PBEsol gives hexagonal HfTaN2 (P-6m2, #187) (remark: without LO-TO splitting) a top zone-centre optical mode of 663 1/cm.
optB88-vdW predicts that monoclinic K2ClBr (C2/m, #12) has a harmonic average of the effective mass of holes over crystal directions of 1.614 m_e.
optB86b-vdW predicts that tetragonal Pb4SSe3 (P4/mmm, #123) has a calculated E_gap of 0.2 eV.
LDA (VWN) gives hexagonal WMoS4 (P-6m2, #187) a harmonic average of the effective mass of holes over crystal directions of 0.668 m_e.
Tersoff (force field) gives orthorhombic Ge7Si (Cmm2, #35) a volume per atom of 22 Å³/atom.
LDA predicts that MgMn2Se4 (Fd-3m) has a volume per atom of 20 Å³/atom.
PBEsol predicts that InCuNiSn (Pmm2) has a formation energy from the elements of 0.0 eV/atom.
optB88-vdW gives orthorhombic TaSi (Cmmm, #65) an electronic DOS in a window of about ±0.2 eV centered on the Fermi energy of 0.427 states/eV per atom and a mean carrier speed at the Fermi energy of 8.092 10⁵ m/s.
LDA (VWN) gives CrZrN2 (P4/mmm) a magnetization M of 0.7 Bohr magnetons per atom.
r2SCAN gives orthorhombic Cs2CrOF4 (Cmcm, #63) a highest spin magnetic moment among all atomic sites of 2.020 Bohr magnetons.
HSE06+D3(BJ) gives tetragonal RbInTe2 (I4/mcm, #140) a calculated direct band gap of 2.199 eV.
r2SCAN+D3(BJ) predicts that monoclinic WHf2ZrS5Se3 (Pm, #6) has a theoretical density of 6.431 g cm⁻³, a mean NN distance of 2.527 angstrom, a lattice parameter a of 6.074 angstrom, a b-axis length of 3.474 angstrom, a unit-cell edge length c of 12.60 angstrom and a conventional-cell β of 91.02 deg.